According to r2SCAN+rVV10, Ge3Se7 (P-1) has an E_form of -0.22 eV/atom.
At the r2SCAN+U level, Fe12BiO19 (Cmcm) shows an E_form of -1.64 eV/atom.
According to r²SCAN, Ti5C2S (Pmmn) has an E_form of -0.92 eV/atom.
According to r²SCAN, Al4Si3 (P4/mmm) has an E_form of 0.32 eV/atom.
According to r2SCAN+rVV10, ZnTiSb2O6 (P1) has an E_form of -2.02 eV/atom.
According to r²SCAN, La6TaWReO15 (Pmmm) (no spin) has an E_form of -3.25 eV/atom.
At the HSEsol level, Ba2Sb2Te5 (P2_12_12_1) shows an E_form of -0.92 eV/atom.
According to r²SCAN, YBa3N3 (C2/m) has an E_form of -0.84 eV/atom.
According to r2SCAN+rVV10, Bi2SO5 (Pc) has an E_form of -1.47 eV/atom.
At the r²SCAN level, Sr2Ge2Si (P4_2/mcm) shows an E_form of -0.58 eV/atom.
At the r2SCAN+rVV10 level, Ru2HfTe6 (Pm) shows an E_form of -0.57 eV/atom.
At the r²SCAN level, Ni5Co3Sc2 (R-3m) shows an E_form of -0.11 eV/atom.
According to r²SCAN, Nd2V3O10 (I4/mmm) has an E_form of -2.97 eV/atom.
According to r2SCAN+rVV10, RhLa3S6 (Pnnm) (spin polarisation off) has an E_form of -2.03 eV/atom.
At the r2SCAN+rVV10 level, Au4NiS3 (P-1) shows an E_form of -0.13 eV/atom.
According to r²SCAN, AlGa2Ru4Cr (I4mm) has an E_form of -0.36 eV/atom.
At the r²SCAN level, NbRuSr2O6 (P6_3/mmc) shows an E_form of -2.68 eV/atom.
According to r2SCAN+rVV10, FeLa2Te4 (Pbam) has an E_form of -1.22 eV/atom.
According to r²SCAN, Ru3ReSi4 (R3) has an E_form of -0.55 eV/atom.
At the r2SCAN+rVV10 level, B2H2F8 (C2/m) shows an E_form of -2.51 eV/atom.
According to HSE06, ReNbBiO6 (P-1) has an E_form of -1.87 eV/atom.
According to r²SCAN, AlB2-type zirconium diboride (P6/mmm) has an E_form of -1.06 eV/atom. As measured, it has a formation enthalpy of -326.6 kJ/mol (hexagonal, 298 K).
At the r²SCAN level, VSi2P4 (R3m) shows an E_form of -0.34 eV/atom.
According to r2SCAN+rVV10, Sc2RbPS2 (P-3m1) has an E_form of -1.91 eV/atom.
According to r2SCAN+rVV10, SnCuP (P3m1) has an E_form of -0.04 eV/atom.
According to r²SCAN, VAlCa2O6 (P2_1) has an E_form of -3.13 eV/atom.
According to r²SCAN, Hf4Zr3N (Cmc21) has an E_form of -0.52 eV/atom.
At the r2SCAN+rVV10 level, PtSnO6C (P1) shows an E_form of -1.13 eV/atom.
According to r2SCAN+rVV10, CoAg4S3 (Pc) (spin polarisation off) has an E_form of -0.21 eV/atom.
At the r2SCAN+U level, RuInNiLaO6 (P2/c) shows an E_form of -2.05 eV/atom.
According to r²SCAN, W2MoN6 (Cmcm) has an E_form of -0.38 eV/atom.
According to r²SCAN, K2FrAs (P-3m1) has an E_form of -0.42 eV/atom.